Computed values

## F diffusion along the Σ7(321)[-111] STGB in fcc Rh
RPBE results
remark: the same calculation in r2SCAN missed its lab check
substitutional F energy relative to the most stable F site there: 0.00 eV
substitutional fluorine–rhodium vacancy pair energy relative to the most stable fluorine state there: 0.28 eV
relative stability of the F interstitial (energy above the lowest-energy F state there): 0.70 eV

## wurtzite GaN, vacancy–Be complex (V<sub>N</sub>–Be<sub>Ga</sub>), charge +2, Cs symmetry, local vibrational mode: the highest of 5
r²SCAN results
mode kinetic energy fraction on the defect Be: 0.54
mode kinetic energy fraction on N at 1.69 Å from the defect Be atom (higher value of 2 such neighbors): 0.14
fraction of the mode's kinetic energy on an N atom 1.69 Å from the defect's Be (smaller fraction of 2 such atoms): 0.14
fraction of the mode's kinetic energy on one N atom 1.71 Å from the defect Be atom: 0.02
tilt of the defect Be atom's oscillation direction away from the c-axis: 90 deg

## amorphous HfO<sub>2</sub> surface at a coverage of 6.7 OH per nm², C atom (in C6H16HfN2; bonded to 3 H and N; one of 2 alike) of the adsorbed product of the step O-H* + O-Hf(NEtMe)3* → (O)2Hf(NEtMe)2* + HNEtMe (earlier: Hf(NEtMe)4 binds at O-H and loses NEtMe as HNEtMe), surface concentration Γ = 0.84 nm⁻²
r2SCAN+rVV10 results
remark: one small patch, and a learned potential made the glass; the product may have lower forms
shortest C-H bond distance: 1.09 Å
C-H bond length (max): 1.11 Å
C-N bond distance: 1.44 Å
height h above the top non-H atom of the adsorbate-free slab: 2.0 Å

## Na/F co-doped CaTiO<sub>3</sub> perovskite (1 Na replacing Ca and 1 F replacing O per 8 f.u.), unstressed, most stable arrangement identified, Pm space group, pseudo-cubic notation with a ≤ b ≤ c
LDA results
remark: the same calculation in PBEsol on the r2SCAN+rVV10 structure missed its lab check
optical dielectric constant along the a axis: 6.15
b-axis optical permittivity: 5.86
ε<sub>∞</sub> along c: 6.14

## periclase (MgO), Pt substituting for Mg, μ<sub>tot</sub>(q = +1) = 1 μB, μ<sub>tot</sub>(q = 0) = 2 μB
DD-r2SCAN + one-dimensional multiphonon theory with HSE06 coupling results
remark: the carrier changes its orbital on the way; other routes probably dominate; such values missed their lab check badly, and real capture can be far faster
direct multiphonon-emission cross section for conduction-band electron capture at 300 K, q = +1: 1.2e-23 cm²

## CH3O adsorbed on Ru(10-15) precovered with 0.6 cymene per nm², 1.69 nm² cell, cymene: p-cymene
rev-vdW-DF2 results
remark: the search may have missed a lower arrangement of the layer
sum of net atomic Bader charges over the adsorbate: -0.51 e
change in work function due to adsorption: -0.03 eV
upper end of the adsorbate's harmonic vibrational spectrum: 2964 cm-1

## reaction NbCp(CO)4(g) + 4 SiH3Cl(g) → NbSi2(s) + 2 SiH2Cl2(g) + 5/3 CH3CCH(g) + 4 CO(g) + 19/6 H2(g)
rev-vdW-DF2 results
remark: this method missed its lab check, putting depositions too far uphill
reaction energy without zero-point or thermal corrections: 3.95 eV
reaction free energy ΔG(T = 200 °C, p<sub>i</sub> = 1 bar for each gas): -0.15 eV
reaction free energy ΔG(T = 300 °C, p<sub>i</sub> = 1 bar for each gas): -0.94 eV
reaction free energy ΔG(T = 400 °C, p<sub>i</sub> = 1 bar for each gas): -1.73 eV

## non-crystalline La<sub>2</sub>O<sub>3</sub>, reaction La-O + H2 → La-H + H-O of one molecule with one La-O bond, at a typical 2.41 Å bond making La–O–La angles of 104° and 122°, target La bonded to 7 O, leaving O to 3 La
PBE0-D3(BJ) on r2SCAN+rVV10 geometries results
remark: barely checked against measurements; a learned potential made the glass; other bonds change too; probably about 0.2 eV too low, to judge by coupled cluster on molecules; the search is unsure in glasses with a metal; the attacked bond doesn't fully break; the product is barely a minimum
reaction barrier measured from the molecule's most stable state beside the bond: 0.41 eV

## reaction Ru(Me-amd)2* → Ru(Me-amd)* + Me-amd* on Al/Ru-terminated RuAl(110), Me-amd: N,N'-dimethylacetamidinate
r2SCAN+rVV10//rev-vdW-DF2 results
remark: this method puts whole depositions too far uphill; the slab's lower magnetic state isn't used
reaction energy with each species adsorbed separately: 0.65 eV

## reaction H2* + Cl* → HCl* + H* on Si-terminated TaSi2(10-12) precovered with 9.2 Cl per nm², slab area 1.53 × 10⁻¹⁴ cm² per cell
r2SCAN+rVV10//rev-vdW-DF2 results
remark: the same calculation in rev-vdW-DF2 missed its lab check on clean surfaces' barriers; the surface itself rearranges; the layer rearranges into a lower form than its reference; the layer rearranges into a higher form than its reference, and a lower one may exist; an adsorbed state may be short-lived; the layer has a lower arrangement that the search missed; may include a further rebuilding of the surface; the layer is metastable
activation energy E<sub>a</sub> (reference: reactants adsorbed separately): 1.18 eV

## aqueous species Si(CH<sub>2</sub>OH)(OH)<sub>2</sub>–OSiH<sub>3</sub>, initial state, bond at the dash not yet attacked
ωB97M-V/SMD//B3LYP-D4 results
Si-O Wiberg bond order (bond to the leaving group): 0.73
IAO atomic charge at the Si centre: 1.86 e
IAO atomic charge on the departing O atom: -1.02 e
HOMO energy: -10.591 eV
LUMO level (possibly a diffuse orbital): 0.742 eV

## In-Ga-O in the amorphous phase (In:Ga at. ratio 2:1), O atom (bonded to 2 In and 1 Ga; 3.78 Å from the defect) at an O vacancy (charge 0; the missing O was bonded to 2 In and 2 Ga; nearest metals In at 1.8 Å, Ga at 1.8 Å, In at 2.1 Å, Ga at 2.3 Å and Ga at 3.7 Å)
r²SCAN results
remark: such values missed their lab check; a learned potential made the glass
¹⁷O NMR quadrupolar coupling parameter C_Q: 4.07 MHz
quadrupolar asymmetry parameter η<sub>Q</sub>: 0.47

## zinc-blende InSb (F-43m), interstitial Li, in the growth that favours it most, with chemical potentials relative to the elements of -0.84 eV for Li
r2SCAN+rVV10 with HSE06 band edges results
remark: an unsure finite-size correction; a lower state may be missing; not checked against measurements
E<sub>form</sub> at the VBM (q = +1): -0.31 eV
energy of defect formation with the Fermi level at the gap centre: -0.13 eV

## Ga-Zn-O in the amorphous phase (Ga:Zn at. ratio 2:1), Zn atom (bonded to 4 O; 3.56 Å from the defect) at an O vacancy (charge 0; the missing O was bonded to 2 Ga and 1 Zn; nearest metals Ga at 1.2 Å, Ga at 1.5 Å, Zn at 2.7 Å, Ga at 3.5 Å and Zn at 3.6 Å)
LAK on r2SCAN geometries results
remark: such values missed their lab check; a learned potential made the glass; includes a lasting rearrangement of the glass; the sign means little, as η is near 1
nuclear quadrupole coupling constant C_Q of ⁶⁷Zn: 10.6 MHz

## isolated Ta adatom on Mo(110) under 1.5% biaxial tensile strain
transition-state theory on r2SCAN+rVV10 results
remark: not checked against measurements
rate constant k<sub>hop</sub>(25 °C) per path, easiest direction: 500 s⁻¹
rate constant k<sub>hop</sub>(100 °C) per path, easiest direction: 39000 s⁻¹
rate constant k<sub>hop</sub>(250 °C) per path, easiest direction: 5.6e+06 s⁻¹
rate constant k<sub>hop</sub>(400 °C) per path, easiest direction: 8.9e+07 s⁻¹

## substitutional Mo on Cu sites at the (112)[1-10] symmetric tilt grain boundary of θ-phase CuAl<sub>2</sub>, Γ = 1/0.83 atoms/nm²
RPBE results
remark: not checked against measurements
energy of the solute at its most stable segregation site minus that on a substitutional site in bulk CuAl<sub>2</sub>: -0.84 eV

## the gas-phase protolysis WBr4I + HI → WBr3I2 + HBr
r2SCAN-D4//ωB97X-D3(BJ) results
remark: the same calculation in ωB97M-V missed its lab check on transition metals' reaction enthalpies; strong spin-orbit coupling is left out
molar reaction enthalpy Δ<sub>r</sub>H at T = 298 K: 6.6 kJ/mol

## Ge(110) surface with each topmost Ge atom bonded to one H atom, etch step (*Ge)(*GeH)2GeBr + H2O(g) → (*Ge)(*GeH)GeBr(OH) + *GeH2 (H2O breaking the Ge-Ge chain bond), simulation box with 1.36 nm² in-plane area
r2SCAN+rVV10 results
remark: this method missed its lab check on barriers
activation energy E<sub>a</sub> with respect to the adsorbed reactant state: 2.57 eV
TS energy relative to isolated reactants: 2.34 eV
E<sub>a</sub>,rev: 1.07 eV

## Zn_6 cluster on the clean TiC(100) surface, lowest-lying isomer found, unreacted with the support
RPBE results
remark: the same calculation in r2SCAN+rVV10 missed its lab check; a larger cell may hold a lower, longer shape
per-atom dissociation energy of the supported cluster into isolated adatoms: 0.39 eV
ΔE for detaching one adatom to infinite separation on the surface: 0.47 eV
formation energy per atom with respect to bulk metal: 0.31 eV
binding energy per atom relative to free atoms (positive = bound): 0.43 eV
energy cost of dividing into two surface-bound clusters with 4 and 2 atoms: 0.68 eV
energy cost of dividing into two surface-bound clusters with 3 and 3 atoms: 0.64 eV

## intermediate in the gas-phase reaction In(CH<sub>3</sub>)<sub>3</sub> + Si<sub>2</sub>Cl<sub>6</sub> → In(SiCl<sub>3</sub>)(CH<sub>3</sub>)<sub>2</sub> + SiCl<sub>3</sub>CH<sub>3</sub>, singlet, whose only reacting bonds are the old Si-Si and the new Si-C
r2SCAN-D4//ωB97X-D3(BJ) results
remark: not checked against measurements
ΔH(298 K) relative to separated reactants: 35.2 kJ/mol

## hydroxylated α-Al<sub>2</sub>O<sub>3</sub>(0001) surface with 5.1 terminal and 5.1 bridging OH groups per nm², surface O atom (bonded to 2 H and Al; donating an H bond to O; 0.1 Å below the adsorbate-free surface's top heavy atom) beside intact adsorbed aniline, surface concentration Γ = 0.73 nm⁻²
r2SCAN on r2SCAN+rVV10 geometries results
remark: at best metastable, as a reacted form is lower; a bond of the surface opens
Bader atomic charge q(O) in the electronic ground state: -1.39 e
O Bader charge (core-hole state, incl. hole charge): -0.92 e

## 4H-CSi, F–C complex (F<sub>i</sub>–C<sub>Si</sub>), at the h site of Si, total magnetic moment 1 μ_B for q = 0 and 0 μ_B for q = -1, metastable configuration for q = -1
r²SCAN results
remark: one charge is never the lowest (negative U); the pair isn't bound at some charges; such energies were too low in their lab check
vertical photoionisation energy for electron release from charge state -1: 1.06 eV
vertical emission energy for radiative capture of a hole by the defect in charge state -1: 1.54 eV

## ordered Hf<sub>0.5</sub>Zr<sub>0.5</sub>O<sub>2</sub> (Pc), Y–C complex (Y<sub>Zr</sub>–C<sub>O</sub>), polar orthorhombic phase, Hf and Zr in alternate (001) planes, charge 0, spin 1/2, on the O site with 2 Hf and 1 Zr at a mean 2.11 Å, about C1 symmetry, nucleus: Y with 7 O at 2.16 to 2.99 Å and 1 C at 2.52 Å, part of the defect, 2.52 Å from the atom with the most spin
HSE06 results
remark: this charge is never the stable one; the isotropic part lacks core polarization
isotropic hyperfine constant a of yttrium-89: -39.0 MHz
⁸⁹Y dipolar hyperfine coupling constant T (A∥ = A<sub>iso</sub> + 2T): -4.50 MHz

## rutile GeO<sub>2</sub>, Tc substituting for Ge, μ<sub>tot</sub>(q = 0) = 3 μB, μ<sub>tot</sub>(q = -1) = 2 μB
DD-r2SCAN results
remark: such values missed their lab check
energy released on relaxing charge state 0 from the equilibrium geometry of charge state -1 to its own: 0.73 eV
HR factor, q = 0, starting at the q = -1 geometry: 9.4
1D effective phonon energy ħΩ, charge 0, 0/-1 CCD: 70 meV
energy released on relaxing charge state -1 from the equilibrium geometry of charge state 0 to its own: 0.72 eV
HR factor, q = -1, starting at the q = 0 geometry: 9.3
1D effective phonon energy ħΩ, charge -1, 0/-1 CCD: 69 meV